{"compound": "underdense amorphous InGaZnO4 of density 5.53 g/cm³", "system": "H atom (of a hydroxyl; nearest O at 0.987 and 1.96 Å; its O has Ga at 2.05 Å (which has 4 O), In at 2.30 Å (6 O), In at 2.39 Å (5 O)) at an O vacancy holding two H (charge +2; as one H on metal and a hydroxyl; the missing O was bonded to 2 In, 1 Ga and 1 Zn; nearest metals Ga at 1.7 Å, Zn at 2.0 Å, In at 2.6 Å, In at 2.9 Å and Ga at 3.1 Å)", "method": "HSE06 on r²SCAN geometries", "remark": "such values missed their lab check, which had only other elements; a learned potential made the glass", "NQCC C_Q for ²H [MHz]": 0.236, "electric-field-gradient (EFG) asymmetry η": 0.03}